{"compound": "monoclinic ordered MnClBr0.5I0.5", "space_group": "Cm, monoclinic", "system": "neutral chlorine vacancy (site 1 of 2), 24 atoms per supercell, pure elements as reference", "method": "r²SCAN+rVV10", "remark": "doubtful: the cell, or its vacuum, may be too small for this result", "formation energy [eV]": 4.49}
{"compound": "monoclinic Mg5Rh6Bi", "space_group": "C2/m, monoclinic", "system": "neutral magnesium-on-rhodium antisite (8-fold site), 36 atoms per supercell, pure elements as reference", "method": "HSE06", "remark": "doubtful: it includes the strain energy of another functional's geometry", "formation energy [eV]": 0.70}
{"compound": "cubic NbPdCu4", "space_group": "F-43m, cubic", "system": "neutral interstitial boron atom, 24 atoms per supercell, pure elements as reference", "method": "r²SCAN+SOC", "remark": "doubtful: it includes the strain energy of another functional's geometry", "formation energy [eV]": 1.49}
{"compound": "tetragonal AuSn3Sb2", "space_group": "I4/mmm, tetragonal", "system": "neutral antimony vacancy, 30 atoms per supercell, pure elements as reference", "method": "PBEsol", "formation energy [eV]": 0.55}
{"compound": "rhombohedral ordered CoGe0.625Si0.375", "space_group": "R3, rhombohedral", "system": "neutral cobalt-on-germanium antisite (site 3 of 3), 32 atoms per supercell, pure elements as reference", "method": "r2SCAN", "formation energy [eV]": 0.38}
{"compound": "In3AlAs3Sb", "space_group": "Pm", "system": "neutral In-on-Sb antisite, 32-atom cell, from the pure elements", "method": "LDA", "remark": "doubtful: it includes the strain energy of another functional's geometry", "formation energy [eV]": 1.41}
{"compound": "monoclinic ordered Sc0.2In0.4Al0.4N", "space_group": "Cm, monoclinic", "system": "neutral indium vacancy (site 1 of 2), 30 atoms per supercell, pure elements as reference", "method": "PBEsol", "formation energy [eV]": 4.09}
{"compound": "MgRh4In3", "space_group": "I4/mmm", "system": "neutral In-on-Mg antisite, 32-atom cell, from the pure elements", "method": "PBEsol", "formation energy [eV]": 0.47}
{"compound": "tetragonal La2Rh3GaSi4", "space_group": "P-4m2, tetragonal", "system": "neutral silicon vacancy (site 3 of 3), 30 atoms per supercell, pure elements as reference", "method": "HSE06", "remark": "doubtful: it includes the strain energy of another functional's geometry", "formation energy [eV]": 2.31}
{"compound": "Pt6Zn8Al", "space_group": "R-3", "system": "neutral H interstitial, 30-atom cell, from the pure elements", "method": "HSE06", "remark": "doubtful: it includes the strain energy of another functional's geometry", "formation energy [eV]": 0.18}
{"compound": "orthorhombic Y2RhPt5", "space_group": "Pbam, orthorhombic", "system": "neutral interstitial hydrogen atom, 32 atoms per supercell, pure elements as reference", "method": "LDA", "remark": "doubtful: it includes the strain energy of another functional's geometry", "formation energy [eV]": -0.78}
{"compound": "Zr2CoNi3Si4", "space_group": "P-4m2", "system": "neutral Ni vacancy (4-fold site), 40-atom cell, from the pure elements", "method": "MACE-MPA-0 (machine-learned potential)", "formation energy [eV]": 1.86}